Calculated properties

optB88-vdW//rev-vdW-DF2 run on MoCl5 on B-precovered Mo(321) (16.2 B/nm²), 1.11 nm² cell (remark: the same calculation in rev-vdW-DF2 missed its lab check on clean surfaces; it may split as it lands; an adsorbed state may be short-lived; the search may have missed a lower arrangement of the layer; the clean surface was searched harder than the layer) finished: adsorption energy penalty vs. the clean surface (positive = weaker binding) = 2.75 eV
rev-vdW-DF2 run on RuCl4 on Al-precovered Ru(0001) (13.8 Al/nm²), 1.02 nm² cell (remark: this method missed its lab check on clean surfaces; it may split as it lands) finished: adsorption energy penalty vs. the clean surface (positive = weaker binding) = 0.32 eV